Task: estimate the r2SCAN+rVV10//rev-vdW-DF2 result for N(ads) on NiSi(111), Ni/Si-terminated (remark: the same calculation in rev-vdW-DF2 missed its lab check).
Answer: formation energy with NH3(g) and H2(g) as reference states 0.15 eV

Q: What does r2SCAN with half a core hole give for an O atom (of a hydroxyl; neighbours In at 2.08 Å (which has 5 O), In at 2.13 Å (6 O); H at 0.970 Å; 0.97 Å from the defect) at interstitial H (charge +1; as a hydroxyl; nearest metals In at 2.5 Å, In at 2.7 Å, Ga at 2.7 Å, In at 2.8 Å and In at 2.9 Å) in non-crystalline In–Ga–Zn oxide with [In]:[Ga]:[Zn] = 10:1:1 (1 eV broadening, energy scale calibrated to ZnO's measured peak) (remark: such values missed their lab check; a learned potential made the glass; includes a lasting rearrangement of the glass)?
A: The O K-edge onset energy (σ = 0.25 Mb) is 533.55 eV, the center of gravity of the O K-edge absorption from 528 to 548 eV is 540.23 eV, the position of the 1st of 3 absorption peaks at the O K edge is 535.2 eV, the E_peak (O K-edge XAS, 2nd of 3 peaks) is 540.3 eV and the O K-edge photoabsorption peak location (no. 3 of 3) is 547.2 eV.

Q: What does scalar-relativistic LDA give for a pair of neutral V and Y atoms in vacuum (lowest electronic state found, relative to the separate atoms) (remark: not checked against measurements)?
A: The interaction energy at a separation of 0.25 Å is 9345.6 eV, the interaction energy at a separation of 0.3 Å is 6180.5 eV, the interaction energy at a separation of 0.35 Å is 4196.5 eV, the interaction energy at a separation of 0.4 Å is 2882.0 eV, the interaction energy at a separation of 0.45 Å is 2055.9 eV and the interaction energy at a separation of 0.5 Å is 1511.0 eV.

Task: estimate the PBE0-D3(BJ)//ωB97X-D3(BJ) result for the gas-phase dissociative electron attachment e⁻ + Et2S → CH3CH2SCH2⁻ + CH3 (parent molecule: diethyl sulfide) (remark: not checked against measurements).
Answer: thermochemical threshold at 0 K 2.87 eV

Task: estimate the RPBE//rev-vdW-DF2 result for CH3CH2CH3 adsorbed on Ni-terminated δ-Ni2Si(100) (axes b < a < c) (remark: the same calculation in rev-vdW-DF2 missed its lab check).
Answer: Ead (negative = bound) 0.16 eV and formation energy with CH4(g) and H2(g) as reference states 1.76 eV

Q: What does HSE06 ΔSCF give for an O atom (bonded to 3 Al at 1.83 to 1.90 Å; 2.6 Å from the defect's centre; 4.1 Å into the amorphous Al2O3 from the interface) at an O vacancy (charge 0; 5.8 Å into the amorphous Al2O3 from the interface) in a stack of Al2O3 on cation-terminated In0.5Ga0.5As(001) (remark: atoms' shifts narrowly missed their lab check; one small model of the interface; the alloy is an ordered stand-in)?
A: The ΔBE(O 1s) vs. the interior mean of defect-free amorphous Al2O3 is -0.30 eV.

Q: What does rev-vdW-DF2 give for cyclo[CCHCHCHCH] adsorbed on Si-terminated CoSi2(111) precovered with 2.0 Co(Cp) per nm² (1.49 nm² cell)?
A: The net QTAIM charge on the adsorbate is -1.14 e, the work function change upon adsorption, ΔΦ is 0.12 eV and the highest harmonic vibrational frequency of the adsorbate is 3119 1/cm.

Task: estimate the B3LYP-D4/C-PCM result for TS2 (Ga(OH)2(H2O)-PH2 + HF, Ga–P cleavage, GaP cluster model, aq.) (2 further explicit waters, etchant at 1 mol/L, a path on which the metal first binds the new group; at this point: H transfer).
Answer: Ga–P distance to the leaving group 2.358 Å and modulus of the imaginary frequency ωi 1153 1/cm

Q: What does scalar-relativistic ωB97M-V give for a pair of neutral O and Ba atoms in vacuum (lowest electronic state found, relative to the separate atoms) (remark: not checked against measurements)?
A: The interaction energy at a separation of 0.2 Å is 8064.3 eV, the interaction energy at a separation of 0.25 Å is 4962.6 eV, the interaction energy at a separation of 0.3 Å is 3279.2 eV, the interaction energy at a separation of 0.35 Å is 2285.7 eV, the interaction energy at a separation of 0.4 Å is 1634.8 eV and the interaction energy at a separation of 0.45 Å is 1183.2 eV.

Q: What does HSE06 give for a-In-Ga-O (In:Ga = 2:1) containing an O_i defect (at a site where it rests at charge 0 as a peroxide ion, with O bonded to In at 2.14 Å, In at 2.15 Å, and O bonded to In at 2.27 Å, In at 2.28 Å, In at 2.63 Å) (remark: a learned potential made the glass; not checked against measurements, and a related check on crystals missed; a single hole may be bound too weakly; one site in one model; includes a lasting rearrangement of the glass; a lower form of another sort isn't counted)?
A: The acceptor level (0/-1) below Ec is -0.23 eV and the acceptor level (0/-1) above Ev is 2.49 eV.

Task: estimate the harmonic transition-state theory on r2SCAN+rVV10//rev-vdW-DF2 result for bond scission in MoCl3* yielding MoCl2* + Cl* on hexagonal MoSi2(10-11) terminated by Si atoms (remark: the same calculation in rev-vdW-DF2 missed its lab check on barriers; the surface itself rearranges; no saddle, as the path falls straight to the products).
Answer: log10 of the forward rate coefficient in s⁻¹ at 200 °C 9.9, log10 of the forward rate coefficient in s⁻¹ at 300 °C 10.4 and log10 of the forward rate coefficient in s⁻¹ at 400 °C 10.8

Q: What does HSE06 on r2SCAN geometries give for ZnO (P63mc) at a doping level of 2.6×10²¹ cm⁻³ (6.25% substitution of Zn by Hf) (periodic array of neutral dopants, at the undoped r2SCAN lattice, no spin-orbit coupling) (remark: not checked against measurements)?
A: The VBM energy of the doped crystal relative to the pristine VBM, after alignment at the host cores is 0.004 eV, the remaining spectral weight at the top of the valence band is 69 %, the Hf share of the VB edge is 0.1 %, the CBM energy of the doped crystal relative to the pristine CBM, after alignment at the host cores is -0.567 eV, the spectral weight retained by the conduction band edge is 97 % and the Hf character of the CBM is 3.4 %.

Task: estimate the harmonic transition-state theory on r2SCAN+rVV10//rev-vdW-DF2 result for the elementary step AlH2F* → AlH2* + F* on the Al-terminated (110) surface of γ-TiAl (remark: the same calculation in rev-vdW-DF2 missed its lab check on barriers; a bond is so stretched that an adsorbate may be little more than its pieces; the slab's lower magnetic state isn't used).
Answer: log10 of the forward rate coefficient in s⁻¹ at 200 °C 6.1, log10 of the forward rate coefficient in s⁻¹ at 300 °C 7.3 and log10 of the forward rate coefficient in s⁻¹ at 400 °C 8.2

Task: estimate the r2SCAN+rVV10 result for the reaction Al-O + H2O → Al-OH + H-O of one molecule with one Al-O bond in non-crystalline Al2SiO5 (at one 1.8 Å bond picked as typical, with the attacked Al bonded to 4 O, and the leaving O to 3 Al at angles of 123° and 127° to the bond, in the product) (remark: a learned potential made the glass; other bonds change too; the attacked bond doesn't fully break).
Answer: leaving-group distance d(Al–O_lg) at the attacked Al 1.99 Å, distance of the molecule's oxygen atom from the attacked aluminum atom 1.89 Å, distance between the O of the molecule and the transferred H 2.57 Å and distance between the leaving O and the transferred H 1.01 Å

Q: What does ωB97X-D3(BJ) give for gaseous YMe2(OH) (name: hydroxodimethylyttrium)?
A: The zero-point energy EZP is 2.138 eV.

Q: What does PBE0-D3(BJ)//ωB97X-D3(BJ) give for the gas-phase ion-pair formation e⁻ + NF2Cl → NF2⁺ + Cl⁻ + e⁻ (remark: not checked against measurements)?
A: The thermochemical threshold at 0 K is 9.60 eV.

Q: What does r2SCAN ΔSCF on r2SCAN+rVV10 geometries give for a surface Ti atom (bonded to 7 Si, and to F of the adsorbate; level with the adsorbate-free surface's top heavy atom) beside intact adsorbed SiF4 on bare C54-phase TiSi2(001) (coverage 0.64 per nm²) (remark: its lab check passed, but had no case like this; the thin slab distorts; the surface is metastable, as it has a lower form; a bond of the surface opens)?
A: The ΔBE(Ti 2p3/2) vs. the substrate peak is 0.77 eV, the Ti 2p3/2 BE shift from the substrate line (initial-state part only) is 1.15 eV and the relaxation contribution to the Ti 2p3/2 chemical shift with respect to the substrate peak is -0.38 eV.

Q: What does HSE06+rVV10 on r2SCAN+rVV10 geometries give for isolated Y atom on suspended pristine graphene (remark: not checked against measurements; assumes that the spin changes freely)?
A: The through-sheet diffusion barrier from where the atom lands is 9.26 eV.

Task: estimate the r2SCAN + a Boltzmann size-effect model result for WC-type MoP (averaged over orientations, single crystal with fully diffuse surfaces) (remark: not checked against measurements; its bulk resistivity comes from a calculation that missed its lab check).
Answer: electrical resistivity at T = 295 K for a square cross-section interconnect line with 5 nm width 34.2 μΩ cm, electrical resistivity at T = 295 K for a square cross-section interconnect line with 10 nm width 22.5 μΩ cm, electrical resistivity at T = 295 K for a square cross-section interconnect line with 20 nm width 16.6 μΩ cm and electrical resistivity at T = 295 K for a square cross-section interconnect line with 50 nm width 13.2 μΩ cm

Q: What does PBEsol on rescaled r2SCAN geometries give for a free-standing (100) slab, 1.14 nm thick, of Rh (space group Fm-3m) (6 atomic layers, with 6.9 N atoms/nm² adsorbed in an ordered layer on the top face)?
A: The electronic density of states D(EF) per atom of the conducting material is 1.63 states/(eV atom).

Task: estimate the optB88-vdW//rev-vdW-DF2 result for loss of one H atom from adsorbed CH2NH to the surface, forming CHNH* and H*, on Al-terminated CuAl2(001) (θ phase) (remark: the same calculation in rev-vdW-DF2 missed its lab check).
Answer: activation energy from the adsorbed reactant 1.40 eV and energy of the activated complex relative to the reactant in the gas phase -1.19 eV

Task: estimate the r2SCAN with HSE06 band edges + a polaron self-interaction correction result for Na replacing Hf in ferroelectric orthorhombic HfO2 (remark: a charge may not be stable; the host's gap may be too narrow; the carriers probably lie mostly on the host's atoms).
Answer: triple acceptor level (-2/-3) above Ev 1.48 eV and triple acceptor level (-2/-3) below Ec 4.60 eV

Task: estimate the PBEsol result for monoclinic Hf0.5Zr0.5O2 (P21/c) alloyed with Gd and Nb at 12.5% and 12.5% of the metal sites, respectively (stress-free, one quasi-random Hf12Zr12Gd4Nb4O64 cell).
Answer: mean static relative permittivity at constant strain 21.4, smallest eigenvalue of the static εr tensor at zero strain change 17.1, middle eigenvalue of the static dielectric tensor at fixed strain 22.4 and highest principal component of the static clamped-strain permittivity 24.8

Task: estimate the HISS result for Be replacing C in 4H-CSi (space group P63mc) (on the quasi-cubic site of C, net spin 2 μB at charge 0 and 1 μB at charge -1) (remark: the same atoms are lower as another defect; the spin is unsure; such values missed their lab check).
Answer: ΔE_rel at q = 0, initial geometry q = -1 0.47 eV, mean number of phonons emitted (Huang–Rhys factor) on relaxing in charge state 0 from the charge -1 geometry 7.3, effective harmonic phonon energy of the q = 0 potential energy curve in the 0/-1 configuration coordinate diagram 58 meV, ΔE_rel at q = -1, initial geometry q = 0 0.48 eV, mean number of phonons emitted (Huang–Rhys factor) on relaxing in charge state -1 from the charge 0 geometry 7.2 and effective harmonic phonon energy of the q = -1 potential energy curve in the 0/-1 configuration coordinate diagram 61 meV

Q: What does r2SCAN+rVV10 give for one Ta atom on free-standing monolayer h-BN with a four-atom hole (one B and its three neighbours) (remark: this method missed its lab check)?
A: The −ΔE_ads at the most stable site, relative to the free atom is 4.12 eV, the saddle-point energy for passing through, measured from the free-atom limit is -4.11 eV, the energy change on moving one Ta atom from the bulk to its most stable site is 4.18 eV, the transition-state energy for passing through the sheet, relative to bulk Ta is 4.20 eV, the ΔE at the most stable site, relative to an adatom on the defect-free sheet is -3.32 eV and the energy difference between the penetration transition state and an adatom on the pristine sheet, positive if the transition state is higher is -3.31 eV.

Task: estimate the r2SCAN+rVV10 result for a C atom (in C6H13S; bonded to 2 H, C and S) of reacted HexSH (split into C6H13S (on W) and H (on W)) on clean W(110) surface (coverage 0.88 per nm²) (remark: other products may be lower).
Answer: bond distance R(C–H) 1.09 Å, length of the C–C bond 1.52 Å, bond distance R(C–S) 1.85 Å and height along the surface normal, measured from the adsorbate-free slab's topmost heavy atom 3.6 Å

Task: estimate the optB88-vdW on rev-vdW-DF2 geometries result for an ordered monolayer of the phosphonic acid C4H11O3P (R-PO(OH)2 → RPO3H* + ½ H2, R = butyl) on bare Ru(0001) (3.97 molecules per nm², 1 per cell) (remark: not checked against measurements).
Answer: monolayer formation energy per molecule from the uncoated substrate and the vapor (negative values favorable) -2.50 eV

Q: What does RPBE ΔSCF on r2SCAN+rVV10 geometries give for a C atom (in C4F4; bonded to 2 C, and to 3 Mo of the surface) of reacted hexafluorobutadiene (split into C4F4 (on Mo) and 2 × F (on Mo)) on clean Mo(110) surface (coverage 0.89 per nm²) (remark: its lab check passed, but had no case like this; other products may be lower)?
A: The BE(C 1s) relative to the Fermi edge with single-line experimental calibration is 283.68 eV.

Task: estimate the r2SCAN-D4//ωB97X-D3(BJ) result for the electron-induced dipolar dissociation of gaseous ZnCl2(OH2) into Cl⁻ and ZnCl(OH2)⁺ (remark: not checked against measurements).
Answer: thermochemical threshold at 0 K 7.83 eV

Q: What does r2SCAN ΔSCF on r2SCAN+rVV10 geometries give for a surface O atom (bonded to H and Si; donating an H bond to S; 1.3 Å below the adsorbate-free surface's top heavy atom) beside reacted EtSH (split into C2H5S (on Si) and H (on O)) on dried non-crystalline SiO2 with strained, surface-exposed Si and free OH at an areal density of 1.4 nm⁻² (coverage 0.69 per nm²) (remark: its lab check passed, but had no case like this; one small patch, and a learned potential made the glass; the surface is metastable, as it has a lower form; other products may be lower)?
A: The O 1s binding energy (referenced to the vacuum level of the adsorbate-free surface, calibrated to one measured line) is 537.62 eV, the ΔBE(O 1s) vs. the substrate peak is -0.54 eV, the O 1s BE shift from the substrate line (initial-state part only) is -0.63 eV and the relaxation contribution to the O 1s chemical shift with respect to the substrate peak is 0.09 eV.

Q: What does HISS give for Rh replacing Zn in OZn (net spin 2 μB at charge +1 and 3 μB at charge 0) (remark: this method missed its lab check)?
A: The donor level (+1/0) above Ev is 1.68 eV and the donor level (+1/0) below Ec is 1.78 eV.

Task: estimate the LAK ΔSCF on r2SCAN geometries result for a Zn atom (neighbours O at 1.93, 1.95 and 2.10 Å; H at 1.60 Å; nearest metal Ga at 2.78 Å; 1.6 Å from the defect) at interstitial H (charge -1; as H on metal; nearest metals Zn at 1.6 Å, Ga at 2.0 Å, Zn at 2.2 Å, Zn at 2.8 Å and Ga at 2.9 Å) in a-InGaZnO4 model prepared by cooling at 3 K/ps (remark: not checked against measurements; a learned potential made the glass; usually not the lowest form at this charge; without the cell's charged background, about 0.2 eV higher per unit of positive charge).
Answer: Zn 2p XPS binding energy shift vs. the mean over Zn atoms in the defect-free film 0.21 eV